Calculated properties

When thermal ALD of Ru on Ru(0001) from Ru(dmbd)(CO)3, then HCHO (doses: 10 Pa for 2 s then 100 Pa for 10 s, with 5 s purges, dmbd: 2,3-dimethylbutadiene) is calculated with a mean-field microkinetic model on r2SCAN+rVV10//rev-vdW-DF2 (worse than guessing on published processes) (remark: this model missed its lab check; the model has no sink for the precursor's carbon, so any that stays limits growth; self-limited growth, with solid C favoured), the net Ru gain per ALD cycle at a substrate temperature of 300 °C is 0.18 atoms/nm² and the net Ru gain per ALD cycle at a substrate temperature of 400 °C is 0.51 atoms/nm².